Computed values

DFT-PBEsol predicts that the (110) surface of BeGeSb2 (I-42d) (8.2 Å film) has a surface energy of 0.78 J/m2.